First-principles data

crystal; space group; system; functional; remark; result
TaWN2; P-6m2, hexagonal; substitutional oxygen impurity at the nitrogen site (O(N)), doped with 25% oxygen; r²SCAN; -; density of states within about 0.4 eV of the Fermi level 0.284 states/eV per atom
Cu4In3AlO8; P2/m, monoclinic; -; r²SCAN; -; "lattice constant a 5.560 Å; lattice constant b 3.183 Å; lattice constant c 11.67 Å; β of the conventional cell 98.73 °"
(10-10)-oriented Ti3CN2 surface; P-3m1, trigonal; slab thickness = 10.4 Å; PBE; -; density of states within about 0.2 eV of the Fermi level 0.394 states/eV per atom
Si2C (disilicon carbide); Imm2, orthorhombic; neutral silicon vacancy (V(Si)) (next to 4 Si), 30 atoms per supercell; AM05; -; density of states within about 0.4 eV of the Fermi level 0.104 states/eV per atom
chalcopyrite AgGaSe2; I-42d; S substituting for Se, 1 in 20; r²SCAN; -; "lattice constant a 6.002 Å; lattice constant c 10.96 Å; mean distance from the doped site to its 4 nearest neighbours 2.425 Å; change in volume per atom -0.761 %"
Sc4O3S3; R32; -; HSE06; -; calculated band gap 2.48 eV
ZrSiC2; P3m1, trigonal; neutral zirconium-on-silicon antisite (Zr(Si)) (site 1 of 3), 36-atom cell, μi = μi(pure element); r2SCAN+rVV10; doubtful: it includes the strain energy of another functional's geometry; formation energy -1.19 eV
(11-20)-oriented YInAl2N4 surface; R3m, rhombohedral; slab thickness = 4.7 Å; PET-MAD-S 1.6 (machine-learned potential); -; surface energy 1.24 J/m2